Calculated properties

When Si3H8 adsorbed on Si-terminated NbSi2(10-12) precovered with 3.9 N(CH3)2 per nm² (1.53 nm² cell) is calculated with r2SCAN+rVV10//rev-vdW-DF2 (remark: the same calculation in rev-vdW-DF2 missed its lab check on clean surfaces; an adsorbed state may be short-lived; it may split as it lands), the adsorption energy E_ads (negative = bound) is -0.44 eV.
We ran r2SCAN+rVV10 on one Zr atom on free-standing pristine monolayer GaSe (where it lands, in a periodic sheet of 64 atoms) and found that its top filled electronic level, measured from the vacuum level on the side where the atom sits is -5.78 eV and its energy of the lowest unoccupied state referenced to the atom-side vacuum level is -4.19 eV.
We ran DD-PBE0 on HSE06 geometries on lanthanum on the zirconium site neighboring titanium on the hafnium site (La_{Zr}–Ti_{Hf}) in HfZrO4 (space group Pc) (polar orthorhombic phase, Hf and Zr in alternate (001) planes, charge 0, spin 1/2, about C1 symmetry, nucleus: Ti with 7 O at 1.82 to 2.59 Å, part of the defect, 2.59 Å from the atom with the most spin) (remark: a lower, rearranged state exists) and found that its Voronoi spin population of the atom is -0.024 electrons.
We ran DFT-r2SCAN on an O atom (bonded to 1 In, 1 Ga and 2 Zn; 3.58 Å from the defect) at interstitial H (charge +1; as a hydroxyl; nearest metals Zn at 2.5 Å, In at 2.5 Å, Ga at 2.7 Å, In at 2.7 Å and In at 2.9 Å) in amorphous InGaZnO_x (In/Ga/Zn molar ratio 2/1/1) (remark: such values missed their lab check; a learned potential made the glass; includes a lasting rearrangement of the glass; the sign means little, as η is near 1) and found that its ¹⁷O quadrupolar coupling constant C_Q is 3.61 MHz and its electric field gradient asymmetry parameter is 0.92.
When a C atom (in C2H6Ga; bonded to 3 H and Ga; one of 2 alike) of the adsorbed product of the step O-H* + GaMe3 → O-GaMe2* + CH4 on hydroxylated wurtzite ZnO(10-10), with 3.0 terminal OH, 3.0 bridging OH and 3.0 H2O per nm² (coverage 0.75 per nm²) is calculated with PBEsol ΔSCF on r2SCAN+rVV10 geometries (remark: its lab check passed, but had no case like this; the product may have lower forms), the binding energy E_b of the carbon 1s level with respect to the vacuum level of the surface without adsorbates (calibrated to one measured line) is 288.49 eV.
We ran DFT-r2SCAN on an O atom (bonded to 3 In and 1 Zn; 3.23 Å from the defect) at an O vacancy holding one H (charge +1; as H on metal; the missing O was bonded to 1 In and 3 Zn; nearest metals Zn at 1.8 Å, Zn at 2.0 Å, In at 2.4 Å, Zn at 2.5 Å and Zn at 3.0 Å) in amorphous In-Zn-O with In:Zn = 1:3 (remark: not checked against measurements; a learned potential made the glass; without the cell's charged background, about 0.2 eV higher per unit of positive charge; with the core hole its sign may differ) and found that its O 1s binding energy shift in the initial-state approximation, relative to the O mean in the pristine film is 0.28 eV and its initial-state chemical shift of the O 1s XPS binding energy from the same atom's defect-free value is 0.13 eV.
We ran PBE0-D3(BJ)//ωB97X-D3(BJ) on the gas-phase dissociative ionization e⁻ + Mo(CO)5(NMe3) → Mo(CO)4(NMe3)⁺ (rearranged) + CO + 2 e⁻ (remark: not checked against measurements) and found that its thermodynamic threshold (T = 0 K) is 8.74 eV.
When an ordered monolayer of the phosphonic acid C18H39O3P (R-PO(OH)2 → RPO3H* + H*, R = octadecyl, H* on a surface anion) on bare rutile TiO2(110) (grafting density 3.49 molecules/nm², 2 per simulation cell) is calculated with r2SCAN+rVV10 on rev-vdW-DF2 geometries (remark: not checked against measurements; sensitive to the slab's thickness; protons moved, so the layer isn't quite the equation's product), the SAM formation energy per molecule vs the unfunctionalized surface and gas-phase precursor (negative if exothermic) is -4.09 eV.